Calculations on YLuCl6 [C2] (+1% uniaxial strain along [100]) with rev-vdW-DF2 (remark: doubtful: the pseudopotential, basis or grid may have caused an error) yield a wavenumber of the lowest-lying optical phonon at the Brillouin zone centre (negative if imaginary) of -29.22 cm^-1. With SevenNet-0 (machine-learned potential), we obtain for BaSnHf2O6 [I-42m] a wavenumber of the lowest-lying optical phonon at the Brillouin zone centre (negative if imaginary) of -121.6 cm^-1.